DFT results

r2SCAN+rVV10 run on C2H4N4O3S [P21/c] finished: electrons per atom (filled shells, N 2p) = 3.2, band centre from the valence band top (filled shells, N 2p) = -5.91 eV, electrons per atom (filled shells, S 3p) = 3.8, band centre from the valence band top (filled shells, S 3p) = -3.68 eV
r²SCAN run on monoclinic Li3BiZn2O6 [C2/m, no. 12] finished: electrons per atom (filled shells, Bi 6s) = 1.0, band centre from the valence band top (filled shells, Bi 6s) = -8.85 eV, electrons per atom (filled shells, Bi 6p) = 1.1, band centre from the valence band top (filled shells, Bi 6p) = -4.30 eV, electrons per atom (filled shells, Zn 3d) = 10, band centre from the valence band top (filled shells, Zn 3d) = -4.31 eV
r²SCAN run on orthorhombic VNi2Rh [Pmmn, no. 59] finished: electrons per atom (filled shells, V 3d) = 3.9, band centre from the Fermi level (filled shells, V 3d) = -2.58 eV, electrons per atom (filled shells, Ni 3d) = 8.8, band centre from the Fermi level (filled shells, Ni 3d) = -2.21 eV, electrons per atom (filled shells, Rh 4d) = 8.3, band centre from the Fermi level (filled shells, Rh 4d) = -3.53 eV
r²SCAN run on LiRh(CO3)2 [R-3] finished: electrons per atom (filled shells, Rh 4d) = 7.3, band centre from the valence band top (filled shells, Rh 4d) = -1.80 eV, electrons per atom (filled shells, C 2p) = 1.4, band centre from the valence band top (filled shells, C 2p) = -7.26 eV, electrons per atom (filled shells, O 2p) = 4.7, band centre from the valence band top (filled shells, O 2p) = -4.56 eV
r²SCAN run on monoclinic RaYF5 [C2/c, no. 15] finished: electrons per atom (filled shells, Y 4d) = 0.9, band centre from the valence band top (filled shells, Y 4d) = -1.93 eV, electrons per atom (filled shells, F 2p) = 5.7, band centre from the valence band top (filled shells, F 2p) = -1.13 eV
r2SCAN+U run on trigonal SrCrAsO6 [P312, no. 149] finished: electrons per atom (filled shells, Cr 3d) = 3.8, band centre from the valence band top (filled shells, Cr 3d) = -3.70 eV, electrons per atom (filled shells, As 4s) = 0.6, band centre from the valence band top (filled shells, As 4s) = -9.25 eV, electrons per atom (filled shells, As 4p) = 1.1, band centre from the valence band top (filled shells, As 4p) = -5.68 eV
r2SCAN+rVV10 run on monoclinic RbHgPdCl5 [C2/c, no. 15] finished: electrons per atom (filled shells, Cl 3p) = 5.5, band centre from the valence band top (filled shells, Cl 3p) = -2.51 eV
r2SCAN+U+rVV10 run on RbCoRuCl6 [C2] finished: electrons per atom (filled shells, Rb 4p) = 6.0, band centre from the valence band top (filled shells, Rb 4p) = -10.27 eV, electrons per atom (filled shells, Co 3d) = 7.2, band centre from the valence band top (filled shells, Co 3d) = -4.01 eV, electrons per atom (filled shells, Ru 4d) = 6.6, band centre from the valence band top (filled shells, Ru 4d) = -2.26 eV
r²SCAN run on orthorhombic LaRh2Bi [Pnma, no. 62] finished: electrons per atom (filled shells, Bi 6s) = 1.6, band centre from the Fermi level (filled shells, Bi 6s) = -11.42 eV, electrons per atom (filled shells, Bi 6p) = 3.2, band centre from the Fermi level (filled shells, Bi 6p) = -3.42 eV
r²SCAN run on tetragonal YFeNiGe2 [I-4m2, no. 119] finished: electrons per atom (filled shells, Ge 4s) = 1.4, band centre from the Fermi level (filled shells, Ge 4s) = -9.36 eV, electrons per atom (filled shells, Ge 4p) = 3.2, band centre from the Fermi level (filled shells, Ge 4p) = -3.48 eV
r²SCAN run on Rh2PtB2 [Cc] finished: electrons per atom (filled shells, Rh 4d) = 8.2, band centre from the Fermi level (filled shells, Rh 4d) = -2.79 eV, electrons per atom (filled shells, Pt 5d) = 8.8, band centre from the Fermi level (filled shells, Pt 5d) = -4.06 eV, electrons per atom (filled shells, B 2p) = 2.4, band centre from the Fermi level (filled shells, B 2p) = -5.19 eV
r2SCAN+rVV10 run on triclinic C17H16O4 [P1, no. 1] finished: electrons per atom (filled shells, C 2p) = 2.7, band centre from the valence band top (filled shells, C 2p) = -5.65 eV, electrons per atom (filled shells, H 1s) = 0.7, band centre from the valence band top (filled shells, H 1s) = -6.10 eV, electrons per atom (filled shells, O 2p) = 4.2, band centre from the valence band top (filled shells, O 2p) = -5.07 eV